We ran OFR2 on FeCo₃B₄ (space group Pm) and found that its net magnetic moment is 0.12 μB/atom.

When CuFePb (space group P4/nmm) is calculated with LDA+SOC, the net magnetic moment is 0.73 μB/atom.

We ran SOGGA on FeRh₂In (space group Fm-3m) and found that its net magnetic moment is 1.06 μB/atom.

We ran HSE12s on FeMnPt₄Ni₄ (space group P4mm) (remark: not the ground state; doubtful: the cell isn't fully relaxed) and found that its net magnetic moment is 1.39 μB/atom.

When TiZr2CrN4 (space group R3m) is calculated with DFT-PBEsol, the net magnetic moment is 0.23 μB/atom.

We ran SOGGA on CoIrAl (space group F-43m) and found that its net magnetic moment is 0.71 μB/atom.

When CsMnFeCl₆ (space group P312) is calculated with WC (remark: not the ground state; doubtful: the smearing may have much effect on the result), the net magnetic moment is 1.06 μB/atom.

We ran r2SCAN+rVV10 on SnReS₄ (space group C2/m) (lattice parameters set to SnReSe₄ values) and found that its net magnetic moment is 0.46 μB/atom.